Relaxed structures from a DFT study of a single Al adatom at an A step (with a square microfacet), with W in every second site of its edge, of Al(111)

They can include metastable forms and reference structures, such as a clean host or a free molecule. Learned potentials proposed many of the starting structures, and made any amorphous part.

A clean slab (Al78W2, net moment 1.5 μB), relaxed in r2SCAN+rVV10 with the first 40 atoms held:
80
Lattice="11.284 0 0 0 11.6313 0 0 0 24.7" pbc="T T F"
Al 0.001 1.368 2
Al 2.822 1.368 2
Al 5.643 1.368 2
Al 8.464 1.368 2
Al 1.411 10.605 2.484
Al 4.232 10.605 2.484
Al 7.053 10.605 2.484
Al 9.874 10.605 2.484
Al 0.001 8.21 2.968
Al 2.822 8.21 2.968
Al 5.643 8.21 2.968
Al 8.464 8.21 2.968
Al 1.411 5.816 3.451
Al 4.232 5.816 3.451
Al 7.053 5.816 3.451
Al 9.874 5.816 3.451
Al 0.001 3.421 3.935
Al 2.822 3.421 3.935
Al 5.643 3.421 3.935
Al 8.464 3.421 3.935
Al 1.411 1.026 4.419
Al 4.232 1.026 4.419
Al 7.053 1.026 4.419
Al 9.874 1.026 4.419
Al 0.001 10.263 4.903
Al 2.822 10.263 4.903
Al 5.643 10.263 4.903
Al 8.464 10.263 4.903
Al 1.411 7.868 5.387
Al 4.232 7.868 5.387
Al 7.053 7.868 5.387
Al 9.874 7.868 5.387
Al 0.001 5.473 5.87
Al 2.822 5.473 5.87
Al 5.643 5.473 5.87
Al 8.464 5.473 5.87
Al 1.411 3.079 6.354
Al 4.232 3.079 6.354
Al 7.053 3.079 6.354
Al 9.874 3.079 6.354
Al 2.824 0.651 6.866
Al 5.641 0.651 6.866
Al 8.466 0.651 6.866
Al 11.283 0.651 6.866
Al 1.411 9.898 7.292
Al 4.232 9.922 7.33
Al 7.053 9.898 7.292
Al 9.874 9.922 7.33
Al 2.827 7.509 7.78
Al 5.637 7.509 7.78
Al 8.469 7.509 7.78
Al 11.279 7.509 7.78
Al 1.411 5.115 8.25
Al 4.232 5.092 8.276
Al 7.053 5.115 8.25
Al 9.874 5.092 8.276
Al 0.02 2.699 8.75
Al 2.802 2.699 8.75
Al 5.662 2.699 8.75
Al 8.444 2.699 8.75
Al 1.411 0.29 9.358
Al 7.053 0.29 9.358
Al 4.232 0.315 9.518
Al 9.874 0.315 9.518
Al 0.006 9.536 9.753
Al 2.816 9.536 9.753
Al 5.648 9.536 9.753
Al 8.458 9.536 9.753
Al 1.411 7.147 10.206
Al 7.053 7.147 10.206
Al 4.232 7.18 10.177
Al 9.874 7.18 10.177
Al 2.829 4.812 10.699
Al 5.635 4.812 10.699
Al 8.471 4.812 10.699
Al 11.277 4.812 10.699
W 4.232 2.612 10.877
W 9.874 2.612 10.877
Al 1.411 2.45 11.208
Al 7.053 2.45 11.208

A clean slab (Al78W2), relaxed in PBEsol with the first 40 atoms held:
80
Lattice="11.3542 0 0 0 11.7036 0 0 0 24.8536" pbc="T T F"
Al 0.001 1.377 2.012
Al 2.839 1.377 2.012
Al 5.678 1.377 2.012
Al 8.516 1.377 2.012
Al 1.42 10.671 2.499
Al 4.258 10.671 2.499
Al 7.097 10.671 2.499
Al 9.935 10.671 2.499
Al 0.001 8.261 2.986
Al 2.839 8.261 2.986
Al 5.678 8.261 2.986
Al 8.516 8.261 2.986
Al 1.42 5.852 3.473
Al 4.258 5.852 3.473
Al 7.097 5.852 3.473
Al 9.935 5.852 3.473
Al 0.001 3.442 3.96
Al 2.839 3.442 3.96
Al 5.678 3.442 3.96
Al 8.516 3.442 3.96
Al 1.42 1.033 4.447
Al 4.258 1.033 4.447
Al 7.097 1.033 4.447
Al 9.935 1.033 4.447
Al 0.001 10.327 4.933
Al 2.839 10.327 4.933
Al 5.678 10.327 4.933
Al 8.516 10.327 4.933
Al 1.42 7.917 5.42
Al 4.258 7.917 5.42
Al 7.097 7.917 5.42
Al 9.935 7.917 5.42
Al 0.001 5.508 5.907
Al 2.839 5.508 5.907
Al 5.678 5.508 5.907
Al 8.516 5.508 5.907
Al 1.42 3.098 6.394
Al 4.258 3.098 6.394
Al 7.097 3.098 6.394
Al 9.935 3.098 6.394
Al 2.865 0.622 6.867
Al 5.652 0.622 6.867
Al 8.542 0.622 6.867
Al 11.329 0.622 6.867
Al 1.42 9.958 7.357
Al 4.258 9.966 7.353
Al 7.097 9.958 7.357
Al 9.935 9.966 7.353
Al 2.858 7.536 7.862
Al 5.658 7.536 7.862
Al 8.536 7.536 7.862
Al 11.335 7.536 7.862
Al 1.42 5.198 8.376
Al 7.097 5.198 8.376
Al 4.258 5.055 8.604
Al 9.935 5.055 8.604
Al 0.049 2.647 8.674
Al 2.791 2.647 8.674
Al 5.726 2.647 8.674
Al 8.468 2.647 8.674
Al 1.42 0.362 9.302
Al 7.097 0.362 9.302
Al 2.877 9.864 9.806
Al 5.639 9.864 9.806
Al 8.555 9.864 9.806
Al 11.316 9.864 9.806
Al 4.258 0.642 10.117
Al 9.935 0.642 10.117
Al 1.42 7.534 10.276
Al 7.097 7.534 10.276
Al 4.258 7.579 10.322
Al 9.935 7.579 10.322
W 4.258 3.27 10.65
W 9.935 3.27 10.65
Al 1.42 2.908 11.038
Al 7.097 2.908 11.038
Al 0.025 5.363 11.078
Al 2.814 5.363 11.078
Al 5.703 5.363 11.078
Al 8.491 5.363 11.078

A clean slab (Al78W2), relaxed in RPBE with the first 40 atoms held:
80
Lattice="11.4993 0 0 0 11.8532 0 0 0 25.1713" pbc="T T F"
Al 0.001 1.395 2.038
Al 2.875 1.395 2.038
Al 5.75 1.395 2.038
Al 8.625 1.395 2.038
Al 1.438 10.807 2.531
Al 4.313 10.807 2.531
Al 7.188 10.807 2.531
Al 10.062 10.807 2.531
Al 0.001 8.367 3.024
Al 2.875 8.367 3.024
Al 5.75 8.367 3.024
Al 8.625 8.367 3.024
Al 1.438 5.927 3.517
Al 4.313 5.927 3.517
Al 7.188 5.927 3.517
Al 10.062 5.927 3.517
Al 0.001 3.486 4.01
Al 2.875 3.486 4.01
Al 5.75 3.486 4.01
Al 8.625 3.486 4.01
Al 1.438 1.046 4.503
Al 4.313 1.046 4.503
Al 7.188 1.046 4.503
Al 10.062 1.046 4.503
Al 0.001 10.459 4.996
Al 2.875 10.459 4.996
Al 5.75 10.459 4.996
Al 8.625 10.459 4.996
Al 1.438 8.018 5.489
Al 4.313 8.018 5.489
Al 7.188 8.018 5.489
Al 10.062 8.018 5.489
Al 0.001 5.578 5.982
Al 2.875 5.578 5.982
Al 5.75 5.578 5.982
Al 8.625 5.578 5.982
Al 1.438 3.138 6.475
Al 4.313 3.138 6.475
Al 7.188 3.138 6.475
Al 10.062 3.138 6.475
Al 2.904 0.629 6.946
Al 5.722 0.629 6.946
Al 8.653 0.629 6.946
Al 11.472 0.629 6.946
Al 1.438 10.081 7.444
Al 4.313 10.092 7.441
Al 7.188 10.081 7.444
Al 10.062 10.092 7.441
Al 2.895 7.626 7.956
Al 5.73 7.626 7.956
Al 8.645 7.626 7.956
Al 11.48 7.626 7.956
Al 1.438 5.258 8.478
Al 7.188 5.258 8.478
Al 4.313 5.108 8.71
Al 10.062 5.108 8.71
Al 0.047 2.667 8.789
Al 2.829 2.667 8.789
Al 5.797 2.667 8.789
Al 8.578 2.667 8.789
Al 1.438 0.354 9.395
Al 7.188 0.354 9.395
Al 2.919 9.993 9.925
Al 5.707 9.993 9.925
Al 8.669 9.993 9.925
Al 11.456 9.993 9.925
Al 4.313 0.647 10.287
Al 10.062 0.647 10.287
Al 1.438 7.638 10.393
Al 7.188 7.638 10.393
Al 4.313 7.678 10.445
Al 10.062 7.678 10.445
W 4.313 3.313 10.792
W 10.062 3.313 10.792
Al 1.438 2.965 11.181
Al 7.188 2.965 11.181
Al 0.025 5.445 11.21
Al 2.85 5.445 11.21
Al 5.775 5.445 11.21
Al 8.6 5.445 11.21
